NaCl-type cesium bromide / GGA-PBEsol / volume per atom: 47 Å³/atom
orthorhombic MoZrCaSrO6 (Pmmm) / CHGNet 0.3.0 (machine-learned potential) / softest optical mode frequency at q = 0 (negative if unstable): -190.7 cm⁻¹